DFT results

At the HSE06 on r2SCAN geometries level, Sn replacing Si at an edge-type threading dislocation with an a-type Burgers vector in hexagonal silicon carbide (SiC) [#186] (4H stacking, [0001] line with b = 1/3⟨11-20⟩, glide on (1-100), lowest-energy reconstruction found for the core, single defect per 10.1 Å length of dislocation) (remark: the same calculation in r2SCAN missed its lab check in Si; may not be converged with the cell's size; a better reconstructed core would probably bind less) shows a binding energy to the dislocation (positive if they attract, charge 0) of 2.40 eV. According to dielectric-dependent r2SCAN hybrid on r2SCAN geometries, Zr_i at the undissociated 60° dislocation core in cubic silicon (Si) [#227] (Burgers vector 1/2⟨110⟩, line along ⟨110⟩, glide plane (111), core structure: glide set, with a 5/7 ring and its core atoms paired along the line, one defect per 15.4 Å of line) (remark: the same calculation in r2SCAN missed its lab check) has a binding energy to the dislocation (positive if they attract, charge +1) of 1.51 eV. At the r²SCAN level, H replacing N at an edge-type threading dislocation with an a-type Burgers vector in hexagonal gallium nitride (GaN) [#186] (Burgers vector 1/3⟨11-20⟩, line along [0001], glide plane (1-100), core structure: 8 ring, one defect per 10.4 Å of line) (remark: this method missed its lab check in Si; the clean core has a lower form, which was corrected for; the core shifts or is rebuilt, so it depends on the defects' spacing) shows a binding energy to the dislocation (positive if they attract, Fermi level 0.5 eV above the valence band) of 2.78 eV and a binding energy to the dislocation (positive if they attract, Fermi level 2.03 eV above the valence band) of 4.65 eV. At the PBEsol level, Ta-site Co impurity at the mixed dislocation (b = 1/2⟨111⟩, character angle 71°) in cubic tantalum (Ta) [#229] (Burgers vector b = 1/2⟨111⟩, ξ = ⟨111⟩, glide on (110), linear defect density of 1 per 8.5 Å) (remark: the same calculation in r2SCAN missed its lab check) shows a binding energy to the dislocation (positive if they attract) of 0.99 eV. At the r²SCAN level, Ge_B at the As core of the 30° Shockley partial dislocation in cubic boron arsenide (BAs) [#216] (Burgers vector 1/6⟨112⟩, line along ⟨110⟩, glide plane (111), core structure: glide set, with its core atoms paired along the line, one defect per 13.5 Å of line) (remark: this method missed its lab check in Si; includes the potential of a charged line, which depends on the cell) shows a binding energy to the dislocation (positive if they attract, charge +1) of 0.50 eV. At the HSE06 on r2SCAN geometries level, interstitial nitrogen at an a-type threading edge dislocation (TED) in hexagonal aluminum nitride (AlN) [#186] (Burgers vector 1/3⟨11-20⟩, line along [0001], glide plane (1-100), core structure: 4 ring, one defect per 10.0 Å of line) (remark: the same calculation in r2SCAN missed its lab check in Si; may include the metastable core's own relaxation) shows a binding energy to the dislocation (positive if they attract, charge -1) of 5.33 eV, a binding energy to the dislocation (positive if they attract, charge +1) of 3.96 eV and a binding energy to the dislocation (positive if they attract, charge 0) of 4.58 eV. According to r²SCAN, the Ga vacancy at the As core of the perfect 60° dislocation in GaAs [F-43m] (Burgers vector 1/2⟨110⟩, line along ⟨110⟩, glide plane (111), core structure: glide set, with a 5/7 ring and a single period, one defect per 16.0 Å of line) (remark: this method missed its lab check in Si; includes the potential of a charged line, which depends on the cell) has a binding energy to the dislocation (positive if they attract, Fermi level 0.16 eV above the valence band) of 2.60 eV and a binding energy to the dislocation (positive if they attract, Fermi level 0.72 eV above the valence band) of 1.43 eV.